Formula; Case; Method; Remark; Result
pristine Si(100) in the p(2×2) asymmetric-dimer structure; band of the symmetric C-H stretch of CH3 bonded to Si (3 modes per cell) at the reacting site after the step SiMe3(NMe2) → SiMe3* + NMe2*, slab model with a cell area of 1.2 nm²; rev-vdW-DF2; "not checked against measurements; the product may have lower forms"; IR intensity per cell from the dynamic dipole normal to the surface 5.2 km/mol
F-covered amorphous SiO₂ (4.1 F nm⁻²); "band of the Si-F stretch of F bonded to Si (mixed with the motion of the slab's own bonds; 4 modes per cell), slab model with a cell area of 1.5 nm²"; r²SCAN+rVV10; "not checked against measurements; one small patch, and a learned potential made the glass"; IR intensity per cell from the dynamic dipole normal to the surface 150 km/mol
β-Si3N4(0001) with 6.0 F and 6.0 NH per nm²; band of the N-H stretch of NH bonded to two Si (9 modes per cell), slab model with a cell area of 1.5 nm²; PBEsol; "not checked against measurements; rough, from few k-points"; IR intensity per cell summed over both in-plane directions 240 km/mol